DFT results

According to r²SCAN, ScNbAl4 (F-43m) has an imaginary part of the interband dielectric function at 0.5 eV of 31, an imaginary part of the interband dielectric function at 0.75 eV of 34, an imaginary part of the interband dielectric function at 1 eV of 32, an imaginary part of the interband dielectric function at 1.25 eV of 34, an imaginary part of the interband dielectric function at 1.5 eV of 33 and an imaginary part of the interband dielectric function at 2 eV of 32. According to r²SCAN, Ag8GaAl2 (C2/m) has an imaginary part of the interband dielectric function at 3 eV of 7.8 and an imaginary part of the interband dielectric function at 5 eV of 3.6. At the r²SCAN level, SrAgAl3 (I4mm) shows an imaginary part of the interband dielectric function at 0.5 eV of 26, an imaginary part of the interband dielectric function at 0.75 eV of 18, an imaginary part of the interband dielectric function at 1 eV of 19, an imaginary part of the interband dielectric function at 1.25 eV of 25, an imaginary part of the interband dielectric function at 1.5 eV of 20 and an imaginary part of the interband dielectric function at 2 eV of 21. According to r²SCAN, Ni4CuSb (C2/m) has an imaginary part of the interband dielectric function at 0.5 eV of 77, an imaginary part of the interband dielectric function at 0.75 eV of 49, an imaginary part of the interband dielectric function at 1 eV of 32, an imaginary part of the interband dielectric function at 1.25 eV of 24, an imaginary part of the interband dielectric function at 1.5 eV of 19 and an imaginary part of the interband dielectric function at 2 eV of 13. At the r²SCAN level, La3Mg2Ga4 (C2/m) shows an imaginary part of the interband dielectric function at 3 eV of 13 and an imaginary part of the interband dielectric function at 5 eV of 6.8. At the r²SCAN level, TaRu3 (P63/mmc) shows an imaginary part of the interband dielectric function at 3 eV of 28 and an imaginary part of the interband dielectric function at 5 eV of 13. At the r²SCAN level, Y2C (P63/mmc) shows an imaginary part of the interband dielectric function at 3 eV of 8.2 and an imaginary part of the interband dielectric function at 5 eV of 5.5. According to r²SCAN, SrLaCo2Si2 (P4mm) has an imaginary part of the interband dielectric function at 0.5 eV of 56, an imaginary part of the interband dielectric function at 0.75 eV of 35, an imaginary part of the interband dielectric function at 1 eV of 27, an imaginary part of the interband dielectric function at 1.25 eV of 21, an imaginary part of the interband dielectric function at 1.5 eV of 19 and an imaginary part of the interband dielectric function at 2 eV of 15. At the r²SCAN level, antiperovskite Nd3InN shows an imaginary part of the interband dielectric function at 0.5 eV of 0.04, an imaginary part of the interband dielectric function at 0.75 eV of 0.45, an imaginary part of the interband dielectric function at 1 eV of 8.9, an imaginary part of the interband dielectric function at 1.25 eV of 18, an imaginary part of the interband dielectric function at 1.5 eV of 20 and an imaginary part of the interband dielectric function at 2 eV of 32. At the r²SCAN level, NbNi2Zn (Fm-3m) shows an imaginary part of the interband dielectric function at 3 eV of 21 and an imaginary part of the interband dielectric function at 5 eV of 7.1. According to r²SCAN, Sc4Ni2IrCu (R-3m) has an imaginary part of the interband dielectric function at 3 eV of 7.5 and an imaginary part of the interband dielectric function at 5 eV of 9.5. According to r²SCAN, Sr5ZnGa4 (P4/mmm) has an imaginary part of the interband dielectric function at 3 eV of 5.3 and an imaginary part of the interband dielectric function at 5 eV of 4.1. At the r2SCAN+rVV10 level, Ta2CTeS (P3m1) shows an imaginary part of the interband dielectric function at 0.5 eV of 48, an imaginary part of the interband dielectric function at 0.75 eV of 41, an imaginary part of the interband dielectric function at 1 eV of 30, an imaginary part of the interband dielectric function at 1.25 eV of 30, an imaginary part of the interband dielectric function at 1.5 eV of 17 and an imaginary part of the interband dielectric function at 2 eV of 11. At the r²SCAN level, Hf3IrN (Cmcm) shows an imaginary part of the interband dielectric function at 0.5 eV of 53, an imaginary part of the interband dielectric function at 0.75 eV of 38, an imaginary part of the interband dielectric function at 1 eV of 29, an imaginary part of the interband dielectric function at 1.25 eV of 24, an imaginary part of the interband dielectric function at 1.5 eV of 27 and an imaginary part of the interband dielectric function at 2 eV of 17. At the r²SCAN level, ordered Ba0.5Ca0.5Si2 (Pbam) shows an imaginary part of the interband dielectric function at 3 eV of 7.8 and an imaginary part of the interband dielectric function at 5 eV of 6.7. According to r²SCAN, Li4RhH4 (I4/m) has an imaginary part of the interband dielectric function at 0.5 eV of 9.4, an imaginary part of the interband dielectric function at 0.75 eV of 9.3, an imaginary part of the interband dielectric function at 1 eV of 7.1, an imaginary part of the interband dielectric function at 1.25 eV of 3.7, an imaginary part of the interband dielectric function at 1.5 eV of 1.4 and an imaginary part of the interband dielectric function at 2 eV of 0.57. According to r2SCAN+rVV10, NaPbBi (Cmc21) has an imaginary part of the interband dielectric function at 0.5 eV of 3.8, an imaginary part of the interband dielectric function at 0.75 eV of 3.8, an imaginary part of the interband dielectric function at 1 eV of 4.6, an imaginary part of the interband dielectric function at 1.25 eV of 18, an imaginary part of the interband dielectric function at 1.5 eV of 35 and an imaginary part of the interband dielectric function at 2 eV of 25. At the r²SCAN level, La2Cu2In (Cmmm) shows an imaginary part of the interband dielectric function at 0.5 eV of 84, an imaginary part of the interband dielectric function at 0.75 eV of 54, an imaginary part of the interband dielectric function at 1 eV of 34, an imaginary part of the interband dielectric function at 1.25 eV of 19, an imaginary part of the interband dielectric function at 1.5 eV of 17 and an imaginary part of the interband dielectric function at 2 eV of 15. According to r²SCAN, Pd12CuSn3 (P4/mmm) has an imaginary part of the interband dielectric function at 3 eV of 11 and an imaginary part of the interband dielectric function at 5 eV of 6.2. According to r²SCAN, Mg4Pt5Sn6 (R3m) has an imaginary part of the interband dielectric function at 3 eV of 7.3 and an imaginary part of the interband dielectric function at 5 eV of 6.7. At the r²SCAN level, Pd5Au4In (P4/mmm) shows an imaginary part of the interband dielectric function at 3 eV of 8.8 and an imaginary part of the interband dielectric function at 5 eV of 4.8. According to r²SCAN, IrPt2Cu (Cmmm) has an imaginary part of the interband dielectric function at 3 eV of 14 and an imaginary part of the interband dielectric function at 5 eV of 5.5. According to r²SCAN, SrPt2InGe (P21/m) has an imaginary part of the interband dielectric function at 0.5 eV of 58, an imaginary part of the interband dielectric function at 0.75 eV of 38, an imaginary part of the interband dielectric function at 1 eV of 32, an imaginary part of the interband dielectric function at 1.25 eV of 25, an imaginary part of the interband dielectric function at 1.5 eV of 21 and an imaginary part of the interband dielectric function at 2 eV of 14. According to r²SCAN, Y2Rh2Ga (Immm) has an imaginary part of the interband dielectric function at 3 eV of 17 and an imaginary part of the interband dielectric function at 5 eV of 7.6.